Calculated properties

Au2Ag8In (C2/m), (001)-oriented surface, 12.5 Å film by DFT-PBEsol → vacuum work function 4.4 eV